{"compound": "MnCoB4(110) surface", "space_group": "No. 25", "system": "4.7 Å thick", "method": "MACE-MPA-0 (machine-learned potential)", "surface energy [J/m2]": 1.53}
{"compound": "iron(110) surface", "space_group": "No. 225", "system": "7.2 Å thick", "method": "WC", "remark": "doubtful: it includes the strain energy of another functional's geometry", "surface energy [J/m2]": 3.58, "expt.": "Fe (δ, Im-3m): mean surface energy 2.22 J/m² (high temperature, printed temperature unit doubtful)"}
{"compound": "sodium iron arsenide(100) surface", "space_group": "No. 129", "system": "5.9 Å thick", "method": "PBE", "remark": "doubtful", "surface energy [J/m2]": 0.71}
{"compound": "SrSnP(100) surface", "space_group": "No. 129", "system": "8.6 Å thick", "method": "r²SCAN", "remark": "doubtful: it includes the strain energy of another functional's geometry", "surface energy [J/m2]": 0.76}
{"compound": "Heusler LiPd2Ge", "space_group": "Fm-3m", "system": "(110) surface, 6.4 Å film", "method": "PBE", "remark": "doubtful: it includes the strain energy of another functional's geometry", "surface energy [J/m2]": 0.95}
{"compound": "BaCaGa4P4(11-20) surface", "space_group": "No. 164", "system": "5.9 Å thick", "method": "optB88-vdW", "remark": "doubtful: it includes the strain energy of another functional's geometry", "surface energy [J/m2]": 0.96}
{"compound": "tetragonal zirconium trialuminide(100) surface", "system": "8.0 Å thick", "method": "PBEsol", "surface energy [J/m2]": 1.87}
{"compound": "Mg3Zn2CdTe6", "space_group": "P31m", "system": "(10-10) surface, 13.4 Å film", "method": "MACE-MPA-0 (machine-learned potential)", "surface energy [J/m2]": 0.21}
{"compound": "CoNi2Al3(10-10) surface", "space_group": "No. 164", "system": "14.0 Å thick", "method": "PBEsol", "surface energy [J/m2]": 2.23}
{"compound": "rocksalt hafnium nitride(001) surface", "system": "11.3 Å thick", "method": "r²SCAN", "remark": "doubtful: it includes the strain energy of another functional's geometry", "surface energy [J/m2]": 1.67}
{"compound": "Na4SnS4", "space_group": "P-421c", "system": "(001) surface, 10.4 Å film", "method": "PET-OMat-S (machine-learned potential)", "surface energy [J/m2]": 0.34}
{"compound": "MgZnO2(11-20) surface", "space_group": "No. 156", "system": "4.9 Å thick", "method": "PET-MAD-S 1.6+D3(BJ) (machine-learned potential)", "surface energy [J/m2]": 1.59}
{"compound": "Ag2GeS3(010) surface", "space_group": "No. 36", "system": "6.9 Å thick", "method": "PBE", "remark": "doubtful: it includes the strain energy of another functional's geometry", "surface energy [J/m2]": 0.20}
{"compound": "BaMg2Pb2", "space_group": "P4/nmm", "system": "(100) surface, 9.9 Å film", "method": "SevenNet-0 (machine-learned potential)", "surface energy [J/m2]": 0.37}
{"compound": "W3MoSi8(010) surface", "space_group": "No. 71", "system": "11.8 Å thick", "method": "r²SCAN", "remark": "doubtful: it includes the strain energy of another functional's geometry", "surface energy [J/m2]": 2.59}
{"compound": "Hf2ZrMoPb2(001) surface", "space_group": "No. 71", "system": "7.6 Å thick", "method": "r2SCAN+SOC", "remark": "doubtful: it includes the strain energy of another functional's geometry", "surface energy [J/m2]": 0.61}